{"compound": "CsCl-type ZnRh", "method": "r2SCAN meta-GGA", "density of states at the Fermi level [per eV per atom]": 0.47}
{"compound": "TaAu3", "space_group": "Pmmn", "method": "r2SCAN meta-GGA", "density of states at the Fermi level [per eV per atom]": 0.32}
{"compound": "Hf2ScSb", "space_group": "Cmcm, #63", "method": "r2SCAN meta-GGA", "density of states at the Fermi level [per eV per atom]": 0.76}
{"compound": "InNi2Mg3", "space_group": "Fd-3m, #227", "method": "r2SCAN meta-GGA", "density of states at the Fermi level [per eV per atom]": 0.47}
{"compound": "Ca2ScHfAs4", "space_group": "P2/m", "method": "r2SCAN meta-GGA", "density of states at the Fermi level [per eV per atom]": 0.28}
{"compound": "SrRhAgP", "space_group": "P4/nmm", "method": "r2SCAN meta-GGA", "density of states at the Fermi level [per eV per atom]": 0.35}
{"compound": "GdSb2", "space_group": "Cmce", "method": "r²SCAN+rVV10", "density of states at the Fermi level [per eV per atom]": 0.25}
{"compound": "Zn2Cu2Ir", "space_group": "C2/c, #15", "method": "r2SCAN meta-GGA", "density of states at the Fermi level [per eV per atom]": 0.35}